[LDA] Ni at the Σ11 STGB (boundary plane (113), tilt axis [1-10]) in fcc Rh, substitutional (Rh replaced), solute loading 8.35 atoms per nm² (remark: the functionals differ on the solute's moment): Ni impurity moment = 0.00 Bohr magnetons
[LDA] substitutional Ni on the Al site at the Σ5(310)[001] symmetric tilt grain boundary of CsCl-type RuAl, 1.18 solute atoms/nm² (remark: the functionals differ on the solute's moment): Ni impurity moment = 0.00 Bohr magnetons